hydroxylated anatase TiO2(001), with 4.7 terminal OH per nm², reacted trimethyl(pyrrolidino)silane (turned into C7H18NSi (with H from the slab, with no bond to the surface)), coverage 0.78 per nm²; r²SCAN on r²SCAN+rVV10 geometries (remark: the real surface's full reconstruction is left out; other products may be lower); vacuum-level shift upon adsorption (vs. the adsorbate-free surface) -1.68 eV
hydroxylated monoclinic ZrO2(-111), with 4.5 bridging OH per nm², intact adsorbed XeF2, coverage 0.75 per nm²; r²SCAN on r²SCAN+rVV10 geometries (remark: at best metastable, as a reacted form is lower); vacuum-level shift upon adsorption (vs. the adsorbate-free surface) -0.14 eV